Simulation summary

r²SCAN run on BaRuRhP2 (I-4m2) finished: shortest Rh–P distance = 2.33 Å, shortest Ru–P distance = 2.33 Å, shortest Ba–P distance = 3.42 Å
r²SCAN run on Ca2Pt2Sb (C2/c, #15) finished: distance between nearest platinum atoms = 2.67 Å, shortest Pt–Sb distance = 2.68 Å, shortest Ca–Pt distance = 3.01 Å
r²SCAN run on Ag2HfTi2S6 (P-31m, #162) finished: shortest Ti–S distance = 2.50 Å, shortest Hf–S distance = 2.52 Å, shortest Ag–S distance = 2.73 Å
r²SCAN run on Mn2Pd3In (Cmmm, #65) finished: shortest Mn–Pd distance = 2.69 Å, shortest Pd–In distance = 2.76 Å